When the (20-23) surface of Cu2HfGa (P63/mmc) is calculated with r²SCAN (remark: perhaps lowered by a distortion), the surface energy γ is 2.03 J m-2. We ran r²SCAN on the (100) surface of SrFeO₄ (I4₁/a) and found that its VBM depth below vacuum is 5.95 eV.